{"compound": "3R-WS2", "space_group": "R3m", "system": "neutral S-on-W antisite, 36-atom cell, W-rich", "method": "r2SCAN+rVV10", "remark": "doubtful: it includes the strain energy of another functional's geometry", "formation enthalpy [eV]": 7.69}
{"compound": "Ca3La3Pb2", "space_group": "R-3m", "system": "neutral Pb vacancy (site 2 of 2), 32-atom cell, from the pure elements", "method": "GGA-PBE", "remark": "doubtful: it includes the strain energy of another functional's geometry", "formation enthalpy [eV]": 3.03}